Y2MnO4 (I4/mmm, No. 139)
functional: r²SCAN+U
cell volume per atom: 12.9 Å³ per atom

NaSeCN (Pnma, No. 62)
functional: GGA-PBE
density: 2.43 g/cm3
ΔE vs. competing phases: 180 meV atom⁻¹
cohesive energy per atom: 4.45 eV per atom